Task: estimate the SCAN result for RuIrNiAl3 (P3m1) (on the lattice of RuCoNiAl3).
Answer: calculated bandgap 0.00 eV

Task: estimate the HSE result for CaZn2S2Te (P3m1).
Answer: calculated bandgap 1.37 eV

Task: estimate the DFT-LDA result for InAl4Sb5 (I-4m2).
Answer: calculated bandgap 1.02 eV

Task: estimate the r2SCAN+D4 result for CaGa2SiP4 (I-42m).
Answer: calculated bandgap 0.92 eV

Q: What does HSE give for Cs2MgICl3 (Immm)?
A: The calculated bandgap is 4.95 eV.

Task: estimate the HSE result for chalcopyrite AgAlSe2.
Answer: calculated bandgap 2.33 eV
In experiments on AgAlSe2 (I-42d), the band gap is 2.55 eV (chalcopyrite).

Task: estimate the B1WC result for Sc2In3GaN6 (C2/m).
Answer: calculated bandgap 2.40 eV

Q: What does r²SCAN give for AuCu3-type YPd3?
A: The calculated bandgap is 0.00 eV.
Experiment gives YPd3 (Pm-3m) a band gap of 0 eV (a metal, no gap).

Task: estimate the HSE result for isokite (CaMgPO4F).
Answer: calculated bandgap 7.62 eV

Task: estimate the GGA-PBEsol result for Fr2ZnTe2 (Ibam).
Answer: calculated bandgap 1.72 eV

Task: estimate the HSE result for Ba2Cu3S5 (Cmmm) (ε_biax = +3% in the (001) plane).
Answer: calculated bandgap 0.00 eV

Q: What does GGA-PBEsol give for Mo2Cr3Fe (R-3m) (+3% [11-20] uniaxial strain)?
A: The calculated bandgap is 0.00 eV.